Calculations on a (010)-oriented orthorhombic TiWMnCo3Ge3 surface (space group Pmn2_1) with DFT-r2SCAN yield an adsorption energy of whole NH3 in r2SCAN of -0.93 eV.
With DFT-r2SCAN, we obtain for a (010)-oriented CrB-type calcium monosilicide surface an adsorption energy of whole NH3 in r2SCAN of -0.70 eV.
Calculations on the (10-10) face of hexagonal scandium arsenide (ScAs) (space group P6_3/mmc) with DFT-r2SCAN yield an adsorption energy of whole NH3 in r2SCAN of -1.04 eV.
With DFT-r2SCAN, we obtain for a (102)-oriented tetragonal aluminum bismuth antimonide Al4BiSb3 surface (space group I-42m) an adsorption energy of whole NH3 in r2SCAN of -1.50 eV.